Relaxed structures from a DFT study of the etch step (*O)3Si(OH) + H2O(g) → (*O)2Si(OH)2 + *OH (H2O breaking the Si-O back bond, with a neighbouring group of the surface as the proton's relay) on α-quartz SiO2(10-10) with 7.6 vicinal silanols per nm²

They can include metastable forms, forms that only their symmetry keeps from distorting, and reference structures, such as a clean host or a free molecule. Many lattices were held, and may come from another functional. Learned potentials proposed many of the starting structures, and made any amorphous part.

A slab (22 H, 71 O and 30 Si atoms), relaxed in r2SCAN+rVV10 with the first 50 atoms held:
123
Lattice="11.1211 0 0 0.9374 11.7659 0 0 0 25" pbc="T T F"
O 2.27 1.44 6
O 9.13 3.794 6
O 4.869 6.147 6
O 11.729 8.5 6
O 7.468 10.853 6
H 9.507 0.821 6.15
H 1.326 1.627 6.058
H 5.245 3.174 6.15
H 8.186 3.98 6.058
H 0.985 5.527 6.15
H 3.925 6.333 6.058
H 7.845 7.88 6.15
H 10.785 8.686 6.058
H 3.584 10.234 6.15
H 6.524 11.04 6.058
O 10.154 1.363 6.607
O 5.893 3.716 6.607
O 1.633 6.069 6.607
O 8.493 8.422 6.607
O 4.232 10.776 6.607
Si 2.844 0.477 7.166
Si 9.704 2.83 7.166
Si 5.443 5.183 7.166
Si 1.182 7.536 7.166
Si 8.042 9.889 7.166
O 4.239 1.069 7.729
O 11.099 3.422 7.729
O 6.838 5.776 7.729
O 2.577 8.129 7.729
O 9.437 10.482 7.729
O 1.736 0.404 8.335
O 8.596 2.757 8.335
O 4.335 5.111 8.335
O 11.195 7.464 8.335
O 6.935 9.817 8.335
O 6.589 1.14 8.897
O 2.328 3.493 8.897
O 9.188 5.846 8.897
O 4.928 8.199 8.897
O 11.788 10.553 8.897
Si 5.005 1.33 9.123
Si 0.744 3.684 9.123
Si 7.604 6.037 9.123
Si 3.343 8.39 9.123
Si 10.203 10.743 9.123
Si 8.002 1.723 9.425
Si 3.741 4.076 9.425
Si 10.601 6.429 9.425
Si 6.34 8.782 9.425
Si 2.079 11.135 9.425
O 0.485 5.19 9.65
O 9.008 0.484 9.652
O 4.747 2.836 9.651
O 7.342 7.542 9.654
O 3.083 9.895 9.656
O 4.428 0.278 10.213
O 0.212 2.64 10.238
O 7.075 4.987 10.222
O 2.8 7.341 10.221
O 9.617 9.687 10.192
O 0.926 0.147 10.822
O 7.821 2.513 10.821
O 3.554 4.859 10.819
O 10.393 7.215 10.815
O 6.107 9.558 10.819
Si 0.649 1.628 11.417
Si 7.581 4.006 11.395
Si 3.225 6.331 11.401
Si 10.032 8.685 11.381
Si 5.823 11.043 11.393
O 8.958 4.567 12.044
O 7.193 11.614 12.025
O 2.02 2.141 12.106
O 4.555 6.887 12.143
O 11.347 9.275 12.107
O 1.968 6.215 12.404
O 8.77 8.559 12.379
O 10.573 1.563 12.494
O 6.407 3.976 12.497
O 4.645 10.94 12.503
O 4.429 2.346 13.127
O 9.562 11.643 13.127
O 2.618 9.324 13.176
Si 7.064 0.178 13.38
Si 2.849 2.536 13.43
O 11.221 4.653 13.438
O 6.896 6.987 13.412
Si 9.633 4.911 13.478
Si 5.306 7.206 13.537
Si 1.049 9.595 13.451
Si 5.848 2.95 13.613
Si 4.037 9.951 13.631
Si 10.003 0.577 13.652
Si 1.569 5.29 13.676
Si 8.349 7.667 13.665
O 6.888 1.731 13.79
O 2.628 4.085 13.82
O 9.407 6.463 13.855
O 5.071 8.756 13.936
O 11.998 11.138 13.885
O 7.434 11.03 14.611
H 2.291 0.718 14.714
O 2.435 1.684 14.747
O 9.015 3.954 14.65
O 4.766 6.225 14.728
O 11.697 8.602 14.666
H 8.094 4.075 14.925
O 9.801 1.351 15.041
H 9.537 2.289 14.998
O 5.821 3.713 15.045
H 5.417 4.608 15.04
O 1.767 6.174 15.021
H 3.824 6.272 14.973
H 1.334 7.054 15.017
O 8.485 8.566 14.999
H 10.78 8.667 14.979
H 8.075 9.459 14.975
O 3.75 10.789 14.998
H 6.822 11.524 15.203
H 4.478 10.956 15.612
H 4.031 1.29 15.714
O 4.743 0.745 16.106
H 5.233 1.335 16.69

A slab (22 H, 71 O and 30 Si atoms), relaxed in r2SCAN+rVV10 with the first 50 atoms held:
123
Lattice="11.1211 0 0 0.9374 11.7659 0 0 0 25" pbc="T T F"
O 2.27 1.44 6
O 9.13 3.794 6
O 4.869 6.147 6
O 11.729 8.5 6
O 7.468 10.853 6
H 9.507 0.821 6.15
H 1.326 1.627 6.058
H 5.245 3.174 6.15
H 8.186 3.98 6.058
H 0.985 5.527 6.15
H 3.925 6.333 6.058
H 7.845 7.88 6.15
H 10.785 8.686 6.058
H 3.584 10.234 6.15
H 6.524 11.04 6.058
O 10.154 1.363 6.607
O 5.893 3.716 6.607
O 1.633 6.069 6.607
O 8.493 8.422 6.607
O 4.232 10.776 6.607
Si 2.844 0.477 7.166
Si 9.704 2.83 7.166
Si 5.443 5.183 7.166
Si 1.182 7.536 7.166
Si 8.042 9.889 7.166
O 4.239 1.069 7.729
O 11.099 3.422 7.729
O 6.838 5.776 7.729
O 2.577 8.129 7.729
O 9.437 10.482 7.729
O 1.736 0.404 8.335
O 8.596 2.757 8.335
O 4.335 5.111 8.335
O 11.195 7.464 8.335
O 6.935 9.817 8.335
O 6.589 1.14 8.897
O 2.328 3.493 8.897
O 9.188 5.846 8.897
O 4.928 8.199 8.897
O 11.788 10.553 8.897
Si 5.005 1.33 9.123
Si 0.744 3.684 9.123
Si 7.604 6.037 9.123
Si 3.343 8.39 9.123
Si 10.203 10.743 9.123
Si 8.002 1.723 9.425
Si 3.741 4.076 9.425
Si 10.601 6.429 9.425
Si 6.34 8.782 9.425
Si 2.079 11.135 9.425
O 9.003 0.482 9.65
O 4.749 2.84 9.648
O 3.085 9.895 9.65
O 0.485 5.189 9.653
O 7.343 7.542 9.656
O 4.464 0.293 10.243
O 0.211 2.631 10.213
O 7.076 4.992 10.227
O 2.703 7.324 10.157
O 9.69 9.696 10.252
O 0.938 0.153 10.817
O 7.832 2.52 10.82
O 3.547 4.868 10.814
O 10.365 7.186 10.823
O 6.111 9.564 10.821
Si 3.105 6.326 11.344
Si 0.735 1.652 11.378
Si 7.522 3.995 11.408
Si 10.123 8.667 11.421
Si 5.802 11.04 11.442
O 2.14 2.198 11.977
O 4.39 6.999 12.068
O 11.505 9.118 12.113
O 7.194 11.553 12.108
O 8.837 4.559 12.174
O 6.263 3.914 12.415
O 1.869 6.134 12.352
O 10.725 1.668 12.519
O 8.898 8.563 12.484
O 4.606 10.955 12.508
O 8.745 -0.001 12.985
O 6.812 6.898 13.075
O 2.868 9.335 13.059
Si 7.191 0.192 13.357
O 4.406 2.31 13.361
Si 2.808 2.491 13.421
Si 5.253 7.125 13.385
Si 1.303 9.571 13.362
O 11.108 4.733 13.536
Si 10.146 0.574 13.563
Si 5.869 2.934 13.64
Si 9.511 4.894 13.61
Si 8.194 7.617 13.583
Si 1.498 5.274 13.677
O 1.011 11.132 13.68
O 6.939 1.742 13.75
O 2.484 4.011 13.858
Si 4.124 10.143 13.896
O 9.181 6.429 14.029
O 5.207 8.722 13.976
H 6.095 8.859 14.46
O 2.341 1.422 14.558
O 4.738 6.177 14.596
O 0.781 8.683 14.66
O 7.837 11.06 14.682
H 1.421 1.368 14.848
O 8.991 3.869 14.766
O 7.669 8.545 14.816
H 7.983 9.498 14.839
H 3.796 6.23 14.865
H 1.415 7.11 14.907
O 5.307 11.028 14.868
H 6.844 11.072 14.879
H 4.058 0.174 14.955
O 10.069 1.277 15.017
H 9.681 2.172 15.043
O 6.019 3.759 15.033
H 8.054 3.9 15.03
O 1.817 6.209 14.965
H 5.559 4.619 15.057
O 3.114 10.142 15.255
H 1.173 9.079 15.453
H 3.522 10.588 16.003

A slab (22 H, 71 O and 30 Si atoms), relaxed in r2SCAN+rVV10 with the first 50 atoms held:
123
Lattice="11.1211 0 0 0.9374 11.7659 0 0 0 25" pbc="T T F"
O 2.27 1.44 6
O 9.13 3.794 6
O 4.869 6.147 6
O 11.729 8.5 6
O 7.468 10.853 6
H 9.507 0.821 6.15
H 1.326 1.627 6.058
H 5.245 3.174 6.15
H 8.186 3.98 6.058
H 0.985 5.527 6.15
H 3.925 6.333 6.058
H 7.845 7.88 6.15
H 10.785 8.686 6.058
H 3.584 10.234 6.15
H 6.524 11.04 6.058
O 10.154 1.363 6.607
O 5.893 3.716 6.607
O 1.633 6.069 6.607
O 8.493 8.422 6.607
O 4.232 10.776 6.607
Si 2.844 0.477 7.166
Si 9.704 2.83 7.166
Si 5.443 5.183 7.166
Si 1.182 7.536 7.166
Si 8.042 9.889 7.166
O 4.239 1.069 7.729
O 11.099 3.422 7.729
O 6.838 5.776 7.729
O 2.577 8.129 7.729
O 9.437 10.482 7.729
O 1.736 0.404 8.335
O 8.596 2.757 8.335
O 4.335 5.111 8.335
O 11.195 7.464 8.335
O 6.935 9.817 8.335
O 6.589 1.14 8.897
O 2.328 3.493 8.897
O 9.188 5.846 8.897
O 4.928 8.199 8.897
O 11.788 10.553 8.897
Si 5.005 1.33 9.123
Si 0.744 3.684 9.123
Si 7.604 6.037 9.123
Si 3.343 8.39 9.123
Si 10.203 10.743 9.123
Si 8.002 1.723 9.425
Si 3.741 4.076 9.425
Si 10.601 6.429 9.425
Si 6.34 8.782 9.425
Si 2.079 11.135 9.425
O 9.002 0.482 9.648
O 4.75 2.84 9.649
O 0.484 5.188 9.653
O 7.344 7.544 9.655
O 3.085 9.895 9.652
O 4.46 0.292 10.243
O 0.228 2.628 10.213
O 7.069 4.997 10.232
O 2.701 7.324 10.151
O 9.71 9.699 10.266
O 0.951 0.156 10.819
O 7.821 2.52 10.818
O 3.523 4.863 10.812
O 10.363 7.182 10.823
O 6.109 9.564 10.823
Si 3.088 6.324 11.339
Si 0.764 1.659 11.379
Si 7.486 3.987 11.415
Si 10.14 8.661 11.432
Si 5.829 11.047 11.436
O 2.169 2.187 11.993
O 4.384 6.97 12.065
O 11.53 9.079 12.131
O 7.229 11.566 12.068
O 8.792 4.545 12.201
O 1.837 6.169 12.335
O 6.205 3.883 12.398
O 10.748 1.705 12.513
O 8.909 8.556 12.491
O 4.672 10.974 12.551
O 8.764 0.047 12.944
O 6.805 6.898 13.07
O 2.901 9.301 13.082
Si 7.213 0.209 13.328
Si 5.243 7.088 13.383
Si 1.333 9.578 13.365
Si 10.166 0.595 13.533
O 4.369 2.302 13.465
Si 2.776 2.523 13.46
O 11.094 4.734 13.525
Si 9.495 4.884 13.621
Si 8.189 7.613 13.586
O 1.012 11.141 13.607
O 6.931 1.746 13.738
Si 5.846 2.925 13.658
Si 1.474 5.308 13.66
O 2.496 4.074 13.817
Si 4.14 10.168 13.894
O 9.168 6.419 14.038
O 5.144 8.666 14.008
H 6.018 8.838 14.487
O 2.13 1.572 14.62
O 4.745 6.121 14.588
O 7.884 11.055 14.637
O 0.804 8.731 14.689
H 1.198 1.721 14.843
O 8.998 3.856 14.786
O 7.674 8.539 14.82
H 7.987 9.492 14.815
H 6.885 11.044 14.83
H 3.806 6.169 14.86
H 1.395 7.141 14.921
O 5.405 10.902 14.892
O 10.113 1.283 14.999
H 9.688 2.164 15.039
O 6.067 3.765 15.033
H 8.054 3.869 15.033
O 1.783 6.233 14.957
H 5.6 4.622 15.067
O 3.063 10.491 15.152
H 3.078 11.427 15.4
H 1.111 9.171 15.493
H 5.126 10.941 15.811

A slab (22 H, 71 O and 30 Si atoms), relaxed in r2SCAN+rVV10 with the first 50 atoms held:
123
Lattice="11.1211 0 0 0.9374 11.7659 0 0 0 25" pbc="T T F"
O 2.27 1.44 6
O 9.13 3.794 6
O 4.869 6.147 6
O 11.729 8.5 6
O 7.468 10.853 6
H 9.507 0.821 6.15
H 1.326 1.627 6.058
H 5.245 3.174 6.15
H 8.186 3.98 6.058
H 0.985 5.527 6.15
H 3.925 6.333 6.058
H 7.845 7.88 6.15
H 10.785 8.686 6.058
H 3.584 10.234 6.15
H 6.524 11.04 6.058
O 10.154 1.363 6.607
O 5.893 3.716 6.607
O 1.633 6.069 6.607
O 8.493 8.422 6.607
O 4.232 10.776 6.607
Si 2.844 0.477 7.166
Si 9.704 2.83 7.166
Si 5.443 5.183 7.166
Si 1.182 7.536 7.166
Si 8.042 9.889 7.166
O 4.239 1.069 7.729
O 11.099 3.422 7.729
O 6.838 5.776 7.729
O 2.577 8.129 7.729
O 9.437 10.482 7.729
O 1.736 0.404 8.335
O 8.596 2.757 8.335
O 4.335 5.111 8.335
O 11.195 7.464 8.335
O 6.935 9.817 8.335
O 6.589 1.14 8.897
O 2.328 3.493 8.897
O 9.188 5.846 8.897
O 4.928 8.199 8.897
O 11.788 10.553 8.897
Si 5.005 1.33 9.123
Si 0.744 3.684 9.123
Si 7.604 6.037 9.123
Si 3.343 8.39 9.123
Si 10.203 10.743 9.123
Si 8.002 1.723 9.425
Si 3.741 4.076 9.425
Si 10.601 6.429 9.425
Si 6.34 8.782 9.425
Si 2.079 11.135 9.425
O 9.004 0.482 9.649
O 7.344 7.541 9.647
O 4.743 2.833 9.667
O 0.485 5.191 9.651
O 3.081 9.893 9.656
O 4.392 0.249 10.16
O 11.305 2.634 10.231
O 7.062 4.996 10.238
O 2.771 7.343 10.193
O 9.672 9.7 10.234
O 0.987 0.182 10.815
O 7.802 2.505 10.819
O 3.527 4.881 10.812
O 10.396 7.214 10.819
O 6.183 9.557 10.815
Si 0.628 1.639 11.44
Si 7.469 3.97 11.415
Si 3.154 6.345 11.387
Si 10.055 8.677 11.417
Si 5.752 11.014 11.35
O 7.006 11.705 12.078
O 1.881 2.369 12.167
O 8.807 4.512 12.16
O 4.456 6.93 12.167
O 11.359 9.21 12.226
O 1.847 6.317 12.338
O 4.53 10.748 12.336
O 6.206 3.841 12.417
O 8.758 8.553 12.377
O 10.525 1.434 12.477
O 9.385 11.694 13.112
O 6.855 6.926 13.334
Si 6.901 0.191 13.425
O 4.248 2.281 13.409
O 11.168 4.662 13.439
Si 2.678 2.672 13.544
Si 9.571 4.902 13.528
Si 5.271 7.175 13.523
O 1.943 0.271 13.631
Si 1.494 5.389 13.616
Si 8.291 7.642 13.628
O 2.521 9.451 13.637
Si 9.833 0.574 13.665
Si 5.712 2.94 13.678
O 2.673 4.296 13.695
Si 0.899 9.56 13.66
Si 3.677 10.61 13.675
O 6.74 1.72 13.902
O 9.371 6.468 13.855
O 5.073 8.733 13.988
O 11.624 11.045 14.125
H 1.377 0.468 14.386
O 7.333 10.949 14.611
O 8.987 4.007 14.766
O 4.745 6.233 14.753
O 11.503 8.517 14.812
H 6.378 10.959 14.822
H 3.79 6.243 14.949
H 5.259 8.892 14.922
H 8.01 9.445 14.923
O 9.68 1.433 15.007
O 2.044 2.227 15.007
H 9.422 2.375 14.957
O 5.856 3.821 15.028
H 8.038 4.062 14.973
H 5.429 4.705 15.025
O 1.676 6.215 14.998
O 8.345 8.52 14.985
H 1.184 7.064 15.075
H 10.566 8.555 15.066
O 4.544 10.794 15.098
H 4.293 11.615 15.54
H 1.862 2.979 15.578

A slab (22 H, 71 O and 30 Si atoms), relaxed in r2SCAN+rVV10 with the first 50 atoms held:
123
Lattice="11.1211 0 0 0.9374 11.7659 0 0 0 25" pbc="T T F"
O 2.27 1.44 6
O 9.13 3.794 6
O 4.869 6.147 6
O 11.729 8.5 6
O 7.468 10.853 6
H 9.507 0.821 6.15
H 1.326 1.627 6.058
H 5.245 3.174 6.15
H 8.186 3.98 6.058
H 0.985 5.527 6.15
H 3.925 6.333 6.058
H 7.845 7.88 6.15
H 10.785 8.686 6.058
H 3.584 10.234 6.15
H 6.524 11.04 6.058
O 10.154 1.363 6.607
O 5.893 3.716 6.607
O 1.633 6.069 6.607
O 8.493 8.422 6.607
O 4.232 10.776 6.607
Si 2.844 0.477 7.166
Si 9.704 2.83 7.166
Si 5.443 5.183 7.166
Si 1.182 7.536 7.166
Si 8.042 9.889 7.166
O 4.239 1.069 7.729
O 11.099 3.422 7.729
O 6.838 5.776 7.729
O 2.577 8.129 7.729
O 9.437 10.482 7.729
O 1.736 0.404 8.335
O 8.596 2.757 8.335
O 4.335 5.111 8.335
O 11.195 7.464 8.335
O 6.935 9.817 8.335
O 6.589 1.14 8.897
O 2.328 3.493 8.897
O 9.188 5.846 8.897
O 4.928 8.199 8.897
O 11.788 10.553 8.897
Si 5.005 1.33 9.123
Si 0.744 3.684 9.123
Si 7.604 6.037 9.123
Si 3.343 8.39 9.123
Si 10.203 10.743 9.123
Si 8.002 1.723 9.425
Si 3.741 4.076 9.425
Si 10.601 6.429 9.425
Si 6.34 8.782 9.425
Si 2.079 11.135 9.425
O 9.004 0.481 9.654
O 4.745 2.835 9.654
O 0.484 5.19 9.651
O 7.347 7.544 9.652
O 3.085 9.897 9.651
O 4.457 0.28 10.216
O 11.311 2.635 10.215
O 7.03 4.982 10.2
O 2.788 7.347 10.232
O 9.667 9.695 10.228
O 0.944 0.156 10.817
O 7.797 2.508 10.817
O 3.509 4.851 10.817
O 10.408 7.214 10.822
O 6.147 9.566 10.821
Si 0.605 1.627 11.4
Si 7.441 3.978 11.39
Si 3.184 6.318 11.416
Si 10.166 8.705 11.397
Si 5.841 11.046 11.395
O 11.547 9.268 12.035
O 8.751 4.567 12.129
O 4.534 6.848 12.129
O 7.189 11.606 12.1
O 1.924 2.183 12.154
O 10.452 1.511 12.385
O 6.174 3.849 12.38
O 4.605 10.962 12.429
O 1.96 6.21 12.459
O 9.01 8.652 12.521
O 6.971 7.042 13.067
O 11.124 4.601 13.268
O 4.274 2.287 13.382
Si 5.402 7.243 13.416
O 2.709 9.365 13.384
O 9.51 11.701 13.41
Si 6.985 0.199 13.495
Si 2.685 2.526 13.538
Si 9.556 4.875 13.492
Si 1.122 9.624 13.451
Si 8.365 7.653 13.616
Si 10.028 0.612 13.662
Si 5.724 2.96 13.66
Si 1.427 5.287 13.692
Si 4.167 10.01 13.663
O 5.226 8.806 13.805
O 0.902 11.171 13.834
O 6.775 1.748 13.868
O 2.458 4.067 13.937
O 9.361 6.424 13.918
O 11.642 8.677 14.642
O 2.175 1.522 14.728
O 9.025 3.902 14.698
O 4.961 6.348 14.7
O 7.341 11.006 14.692
H 7.907 9.417 14.912
H 6.401 11.094 14.932
O 10.186 1.482 15.013
H 1.248 1.582 15.013
H 9.758 2.367 15.021
O 5.856 3.852 14.995
H 8.096 3.964 14.976
H 5.46 4.755 14.956
H 1.03 7.045 15.004
O 8.206 8.481 15.01
H 10.75 8.847 14.97
O 4.324 10.853 15.042
O 1.321 6.116 15.056
H 3.878 11.729 15.063
H 5.196 6.811 15.552
H 6.785 8.035 16.309
O 5.929 7.795 16.708
H 5.445 8.626 16.777

A slab (22 H, 71 O and 30 Si atoms), relaxed in r2SCAN+rVV10 with the first 50 atoms held:
123
Lattice="11.1211 0 0 0.9374 11.7659 0 0 0 25" pbc="T T F"
O 2.27 1.44 6
O 9.13 3.794 6
O 4.869 6.147 6
O 11.729 8.5 6
O 7.468 10.853 6
H 9.507 0.821 6.15
H 1.326 1.627 6.058
H 5.245 3.174 6.15
H 8.186 3.98 6.058
H 0.985 5.527 6.15
H 3.925 6.333 6.058
H 7.845 7.88 6.15
H 10.785 8.686 6.058
H 3.584 10.234 6.15
H 6.524 11.04 6.058
O 10.154 1.363 6.607
O 5.893 3.716 6.607
O 1.633 6.069 6.607
O 8.493 8.422 6.607
O 4.232 10.776 6.607
Si 2.844 0.477 7.166
Si 9.704 2.83 7.166
Si 5.443 5.183 7.166
Si 1.182 7.536 7.166
Si 8.042 9.889 7.166
O 4.239 1.069 7.729
O 11.099 3.422 7.729
O 6.838 5.776 7.729
O 2.577 8.129 7.729
O 9.437 10.482 7.729
O 1.736 0.404 8.335
O 8.596 2.757 8.335
O 4.335 5.111 8.335
O 11.195 7.464 8.335
O 6.935 9.817 8.335
O 6.589 1.14 8.897
O 2.328 3.493 8.897
O 9.188 5.846 8.897
O 4.928 8.199 8.897
O 11.788 10.553 8.897
Si 5.005 1.33 9.123
Si 0.744 3.684 9.123
Si 7.604 6.037 9.123
Si 3.343 8.39 9.123
Si 10.203 10.743 9.123
Si 8.002 1.723 9.425
Si 3.741 4.076 9.425
Si 10.601 6.429 9.425
Si 6.34 8.782 9.425
Si 2.079 11.135 9.425
O 9.008 0.483 9.653
O 4.745 2.836 9.652
O 0.483 5.188 9.655
O 7.343 7.542 9.653
O 3.083 9.896 9.651
O 4.454 0.286 10.23
O 11.32 2.63 10.211
O 7.051 4.99 10.224
O 2.795 7.345 10.222
O 9.611 9.687 10.191
O 0.959 0.154 10.822
O 7.807 2.503 10.819
O 3.556 4.87 10.818
O 10.387 7.211 10.816
O 6.131 9.566 10.82
Si 0.672 1.64 11.389
Si 7.463 3.97 11.404
Si 3.202 6.334 11.409
Si 10.013 8.678 11.381
Si 5.819 11.039 11.414
O 2.031 2.217 12.062
O 8.789 4.534 12.144
O 11.32 9.28 12.113
O 7.155 11.606 12.127
O 4.503 6.908 12.19
O 6.205 3.834 12.405
O 1.917 6.203 12.379
O 8.753 8.537 12.377
O 4.58 10.923 12.449
O 10.589 1.569 12.451
O 8.61 0.004 13.216
O 2.583 9.308 13.221
O 4.3 2.287 13.442
O 11.138 4.642 13.406
Si 7.027 0.191 13.483
Si 2.715 2.563 13.487
Si 9.547 4.886 13.526
O 6.845 7.04 13.455
Si 1.013 9.595 13.463
Si 10.043 0.62 13.643
Si 5.253 7.263 13.579
Si 3.99 10.004 13.645
Si 5.764 2.947 13.693
Si 1.47 5.32 13.661
Si 8.325 7.672 13.682
O 6.8 1.732 13.905
O 2.523 4.115 13.864
O 9.347 6.441 13.884
O 11.992 11.149 13.869
O 5.016 8.808 13.984
O 2.059 1.62 14.658
O 8.995 3.934 14.736
O 11.61 8.641 14.684
O 7.525 10.964 14.68
O 4.72 6.28 14.773
H 2.504 0.026 14.894
H 1.129 1.754 14.909
H 10.672 8.69 14.945
O 10.106 1.466 15.02
H 9.671 2.346 15.021
O 5.924 3.857 15.021
H 8.056 3.993 14.986
H 5.475 4.729 15.028
O 1.624 6.213 15
H 3.777 6.306 15.009
H 1.195 7.097 14.995
O 8.537 8.576 15.001
H 8.153 9.49 14.957
O 3.827 10.888 14.994
H 6.929 11.24 15.444
H 5.073 11.207 16.159
O 5.899 11.52 16.59
H 6.011 10.991 17.386

A slab (22 H, 71 O and 30 Si atoms), relaxed in r2SCAN+rVV10 with the first 50 atoms held:
123
Lattice="11.1211 0 0 0.9374 11.7659 0 0 0 25" pbc="T T F"
O 2.27 1.44 6
O 9.13 3.794 6
O 4.869 6.147 6
O 11.729 8.5 6
O 7.468 10.853 6
H 9.507 0.821 6.15
H 1.326 1.627 6.058
H 5.245 3.174 6.15
H 8.186 3.98 6.058
H 0.985 5.527 6.15
H 3.925 6.333 6.058
H 7.845 7.88 6.15
H 10.785 8.686 6.058
H 3.584 10.234 6.15
H 6.524 11.04 6.058
O 10.154 1.363 6.607
O 5.893 3.716 6.607
O 1.633 6.069 6.607
O 8.493 8.422 6.607
O 4.232 10.776 6.607
Si 2.844 0.477 7.166
Si 9.704 2.83 7.166
Si 5.443 5.183 7.166
Si 1.182 7.536 7.166
Si 8.042 9.889 7.166
O 4.239 1.069 7.729
O 11.099 3.422 7.729
O 6.838 5.776 7.729
O 2.577 8.129 7.729
O 9.437 10.482 7.729
O 1.736 0.404 8.335
O 8.596 2.757 8.335
O 4.335 5.111 8.335
O 11.195 7.464 8.335
O 6.935 9.817 8.335
O 6.589 1.14 8.897
O 2.328 3.493 8.897
O 9.188 5.846 8.897
O 4.928 8.199 8.897
O 11.788 10.553 8.897
Si 5.005 1.33 9.123
Si 0.744 3.684 9.123
Si 7.604 6.037 9.123
Si 3.343 8.39 9.123
Si 10.203 10.743 9.123
Si 8.002 1.723 9.425
Si 3.741 4.076 9.425
Si 10.601 6.429 9.425
Si 6.34 8.782 9.425
Si 2.079 11.135 9.425
O 0.485 5.191 9.65
O 9.006 0.483 9.654
O 4.746 2.836 9.652
O 7.348 7.543 9.653
O 3.081 9.894 9.651
O 4.452 0.285 10.221
O 11.326 2.641 10.232
O 7.008 4.986 10.191
O 2.783 7.344 10.232
O 9.655 9.688 10.212
O 0.973 0.167 10.816
O 7.793 2.516 10.813
O 3.535 4.858 10.817
O 10.407 7.21 10.822
O 6.144 9.563 10.821
Si 0.639 1.632 11.416
Si 7.403 3.978 11.38
Si 3.178 6.316 11.414
Si 10.082 8.685 11.395
Si 5.936 11.07 11.377
O 7.367 11.64 11.906
O 8.693 4.587 12.136
O 1.943 2.226 12.176
O 4.494 6.887 12.165
O 11.395 9.256 12.15
O 10.503 1.487 12.419
O 6.131 3.853 12.364
O 1.942 6.152 12.438
O 8.844 8.589 12.419
O 4.869 11.039 12.592
H 4.8 10.152 12.986
O 11.048 4.645 13.288
O 6.843 7.144 13.255
Si 7.017 0.192 13.378
O 9.539 11.701 13.426
O 4.244 2.383 13.49
Si 9.474 4.889 13.51
Si 5.268 7.217 13.532
Si 2.644 2.538 13.606
Si 0.838 9.552 13.635
Si 10.052 0.613 13.704
Si 5.74 2.962 13.664
Si 1.361 5.295 13.685
Si 8.307 7.696 13.652
O 2.362 9.046 13.743
O 6.762 1.724 13.783
O 9.271 6.436 13.93
O 11.992 11.135 13.933
O 2.344 4.07 14.05
O 4.885 8.708 14.078
O 7.282 10.962 14.497
H 6.325 11.022 14.621
O 2.122 1.487 14.741
O 8.961 3.908 14.708
O 4.856 6.165 14.715
O 11.153 8.709 14.775
H 0.622 7.017 14.929
Si 3.509 9.128 14.885
O 10.185 1.514 15.037
H 9.741 2.39 15.029
O 6.039 3.822 15.003
H 8.017 3.929 14.962
H 5.598 4.701 15.043
O 1.241 6.256 14.993
O 8.372 8.584 15.007
H 10.209 8.848 14.993
H 7.94 9.467 14.954
H 1.211 1.597 15.063
H 3.468 11.412 15.141
H 4.35 6.592 15.436
O 3.763 10.57 15.533
H 2.476 7.411 15.859
O 3.255 7.98 16.015

A slab (22 H, 71 O and 30 Si atoms), relaxed in r2SCAN+rVV10 with the first 50 atoms held:
123
Lattice="11.1211 0 0 0.9374 11.7659 0 0 0 25" pbc="T T F"
O 2.27 1.44 6
O 9.13 3.794 6
O 4.869 6.147 6
O 11.729 8.5 6
O 7.468 10.853 6
H 9.507 0.821 6.15
H 1.326 1.627 6.058
H 5.245 3.174 6.15
H 8.186 3.98 6.058
H 0.985 5.527 6.15
H 3.925 6.333 6.058
H 7.845 7.88 6.15
H 10.785 8.686 6.058
H 3.584 10.234 6.15
H 6.524 11.04 6.058
O 10.154 1.363 6.607
O 5.893 3.716 6.607
O 1.633 6.069 6.607
O 8.493 8.422 6.607
O 4.232 10.776 6.607
Si 2.844 0.477 7.166
Si 9.704 2.83 7.166
Si 5.443 5.183 7.166
Si 1.182 7.536 7.166
Si 8.042 9.889 7.166
O 4.239 1.069 7.729
O 11.099 3.422 7.729
O 6.838 5.776 7.729
O 2.577 8.129 7.729
O 9.437 10.482 7.729
O 1.736 0.404 8.335
O 8.596 2.757 8.335
O 4.335 5.111 8.335
O 11.195 7.464 8.335
O 6.935 9.817 8.335
O 6.589 1.14 8.897
O 2.328 3.493 8.897
O 9.188 5.846 8.897
O 4.928 8.199 8.897
O 11.788 10.553 8.897
Si 5.005 1.33 9.123
Si 0.744 3.684 9.123
Si 7.604 6.037 9.123
Si 3.343 8.39 9.123
Si 10.203 10.743 9.123
Si 8.002 1.723 9.425
Si 3.741 4.076 9.425
Si 10.601 6.429 9.425
Si 6.34 8.782 9.425
Si 2.079 11.135 9.425
O 9.008 0.483 9.651
O 4.742 2.833 9.658
O 0.479 5.185 9.656
O 7.349 7.545 9.652
O 3.082 9.896 9.662
O 4.449 0.259 10.181
O 11.319 2.618 10.212
O 7.013 4.98 10.191
O 2.786 7.346 10.231
O 9.683 9.698 10.232
O 1.006 0.15 10.839
O 7.793 2.506 10.816
O 3.527 4.856 10.817
O 10.419 7.214 10.82
O 6.11 9.56 10.82
Si 0.601 1.625 11.415
Si 7.427 3.977 11.382
Si 3.214 6.326 11.414
Si 10.103 8.685 11.412
Si 5.781 11.038 11.396
H 3.66 11.131 12.01
O 8.742 4.586 12.094
O 4.57 6.888 12.098
O 7.112 11.578 12.134
O 1.904 2.202 12.181
O 11.427 9.223 12.181
O 10.437 1.455 12.373
O 6.179 3.845 12.393
O 8.843 8.593 12.409
O 4.53 11.048 12.424
O 2 6.192 12.469
O 11.108 4.61 13.231
O 6.916 7.017 13.277
O 4.253 2.352 13.422
O 9.448 11.681 13.403
Si 6.919 0.164 13.52
Si 9.541 4.898 13.458
Si 5.33 7.203 13.484
Si 2.661 2.534 13.577
Si 8.351 7.667 13.641
Si 0.929 9.581 13.632
Si 9.958 0.606 13.672
Si 5.731 2.962 13.681
Si 1.402 5.291 13.683
O 2.506 9.257 13.682
O 6.742 1.723 13.875
O 9.388 6.453 13.864
O 11.931 11.16 13.921
O 2.393 4.061 14.014
O 5.071 8.717 13.984
O 4.788 6.188 14.65
O 2.156 1.487 14.728
O 8.987 3.949 14.669
Si 3.762 9.334 14.718
O 7.282 10.973 14.715
O 11.347 8.704 14.819
H 8.051 4.014 14.934
H 6.323 10.968 14.886
O 10.086 1.521 14.993
H 1.237 1.556 15.03
H 9.667 2.409 14.978
O 5.942 3.847 15.016
H 5.492 4.725 15.022
O 1.261 6.173 15.021
H 0.777 7.02 14.965
O 8.434 8.543 15.001
H 10.393 8.79 15.013
H 7.982 9.417 14.997
H 3.748 11.615 15.013
H 4.233 6.642 15.315
O 4.155 10.776 15.311
O 3.485 8.265 15.936
H 2.592 8.168 16.277
